| crystal | space group | functional | remark | largest atomic moment [μB] | magnetisation [T] | lead of parallel spins over the best other order [meV per magnetic atom] |
|---|---|---|---|---|---|---|
| AlTi2O5 (aluminum titanium oxide) | Cmcm, orthorhombic | HSEsol | - | 0.59 | 0.00 | -7 |
| beta-VTeO4 | - | r²SCAN+U | the magnetic order is undecided | 0.70 | 0.14 | 0.0 |